DFT results

- GaAs (space group F-43m), interstitial Zn at the As core of the 30° Shockley partial, Burgers vector 1/6⟨112⟩, line along ⟨110⟩, glide plane (111), core structure: glide set, with its core atoms paired along the line, one defect per 16.0 Å of line: DFT (r2SCAN) d_min(Zn–X) in bulk, X = any neighboring atom, charge state +2 2.51 Å, q_Löwdin(Zn), bulk, defect charge +2 1.40 e
- pristine α-Al₂O₃(0001), O atom (in C2H3O2; bonded to C, and to Al of the surface) of reacted acetic acid (split into C2H3O2 (on Al) and H (on O)), coverage 0.73 × 10¹⁴ cm⁻²: r²SCAN on r²SCAN+rVV10 geometries (remark: other products may be lower) ground-state Bader charge of O -1.37 e, final-state Bader charge of O, including the core-hole charge -0.76 e, change in adsorbate Bader electron population from the ground state to the core-hole state (overestimates electron transfer) 0.11
- alpha-quartz SiO₂, Irᵢ center, charge +1, spin 1, about C2 symmetry, nucleus: O with 2 Si at 1.66 to 1.67 Å and 1 Ir at 2.08 Å, 2.08 Å from the atom with the most spin, mean of 2 alike: hybrid DFT (HSE06) oxygen-17 hyperfine interaction tensor eigenvalue closest to zero 0.66 MHz, ¹⁷O A-tensor eigenvalue of intermediate magnitude 0.71 MHz, ¹⁷O principal hyperfine coupling constant (largest in magnitude) -1.62 MHz, core-polarization contribution to the ¹⁷O isotropic hyperfine coupling constant -0.26 MHz
- the reaction MoO2(CH3)Br* + H* → MoO2Br* + CH4* on Mo(321): RPBE//rev-vdW-DF2 (remark: this method puts whole depositions too far uphill) reaction energy with each species adsorbed separately -0.07 eV
- bare monoclinic HfO2(-111), C atom (bonded to 2 H, C and Al, and to Hf of the surface) of intact adsorbed AlEt3, coverage 0.76 per nm²: r²SCAN+rVV10 C-H bond length (min) 1.10 Å, d_max(C–H) 1.11 Å, internuclear distance of the carbon-carbon bond 1.53 Å, d_C-Al 2.11 Å, carbon–hafnium bond distance to the surface 2.63 Å, height along the surface normal, measured from the adsorbate-free slab's topmost heavy atom 1.7 Å
- free pair of neutral germanium and krypton atoms, lowest-lying electronic state obtained: scalar-relativistic r²SCAN E(next) − E(lowest) for the electron configurations found at R = 0.25 Å 0.24 eV, E(next) − E(lowest) for the electron configurations found at R = 0.5 Å 0.19 eV, E(next) − E(lowest) for the electron configurations found at R = 0.6 Å 0.62 eV, E(next) − E(lowest) for the electron configurations found at R = 2.8 Å 0.81 eV
- Pt(CO)* → Pt* + CO* on the Si-terminated PtSi(011) surface (b < a < c): r²SCAN+rVV10//rev-vdW-DF2 (remark: this method puts whole depositions too far uphill) reaction energy with each species adsorbed separately 1.51 eV
- amorphous oxide with a metal composition of In:Ga:Zn = 3:1:2, In atom (with a share of the trapped electrons; neighbours O at 2.10, 2.24 and 2.34 Å; nearest metal Zn at 2.96 Å; 3.68 Å from the defect) at interstitial H (charge -1; as a hydroxyl; nearest metals Zn at 2.4 Å, Zn at 2.4 Å, In at 2.6 Å, In at 2.7 Å and In at 2.9 Å): DFT (r2SCAN) (remark: not checked against measurements; a learned potential made the glass; the structure isn't a minimum in HSE06; it may ionize in a larger cell; metals trap two of the electrons, and in HSE06 such forms are almost never as stable as charge +1; includes a lasting rearrangement of the glass; without the cell's charged background, about 0.2 eV higher per unit of positive charge; with the core hole its sign may differ) initial-state In 1s core-level binding energy shift relative to the In average in the defect-free film 0.35 eV, In 1s binding energy shift in the initial-state approximation, relative to the same atom without the defect 0.16 eV
- NO/Ru(0001) adsorption system: detailed balance with unit sticking on r²SCAN+rVV10//rev-vdW-DF2 (remark: the same calculation in rev-vdW-DF2 missed its lab check on binding energies) log10 of the thermal desorption rate constant k_des in s⁻¹ at 200 °C -13.6, log10 of the thermal desorption rate constant k_des in s⁻¹ at 300 °C -8.4, log10 of the thermal desorption rate constant k_des in s⁻¹ at 400 °C -4.7
- monoclinic Ga₂O₃, As_Ga center, octahedrally coordinated Ga site, q = +2, defect density 1e20 cm⁻³, without phonon-carrier scattering, orientation-averaged: r²SCAN + T-matrix and Boltzmann transport (remark: this method missed its lab check on dopants that give free carriers; the defect's scattering is probably a little low) phononic thermal conductivity kph at 200 K 27.9 W m-1 K-1, phononic thermal conductivity kph at 400 K 12.6 W m-1 K-1, phononic thermal conductivity kph at 600 K 8.27 W m-1 K-1
- the reaction CH2C* → CH2* + C* on W(110): harmonic transition-state theory on r²SCAN+rVV10//rev-vdW-DF2 (remark: the same calculation in rev-vdW-DF2 missed its lab check on barriers) log10 of the forward rate constant in s⁻¹ at 200 °C 1.5, log10 of the forward rate constant in s⁻¹ at 300 °C 3.6, log10 of the forward rate constant in s⁻¹ at 400 °C 5.0, log10 of the backward rate constant in site⁻¹ s⁻¹ at 300 °C and unit coverages -1.2
- InGaZnO₄ in a low-density amorphous state at 4.75 g/cm³, Zn atom (bonded to 4 O; 3.70 Å from the defect) at interstitial H (charge -1; as a hydroxyl; nearest metals Ga at 2.5 Å, Zn at 2.5 Å, Ga at 2.9 Å, Zn at 2.9 Å and Zn at 3.2 Å): DFT (r2SCAN) (remark: such values missed their lab check; a learned potential made the glass; metals trap two of the electrons, and in HSE06 such forms are almost never as stable as charge +1; includes a lasting rearrangement of the glass) QCC C_Q for Zn-67 37.0 MHz, electric field gradient asymmetry parameter 0.55